According to r²SCAN, BaSr₂(O₂)₃ (C2/m) has an incompressibility of 79 GPa. At the r2SCAN+rVV10 level, Rb₂Ge₂Se₅ (I-42m) shows an incompressibility of 15 GPa. According to r2SCAN+rVV10, LiAgF₆ (P-31c) has an incompressibility of 19 GPa. According to r²SCAN, Hf₂Ti₃Sn₄N₃ (R3m) has an incompressibility of 131 GPa.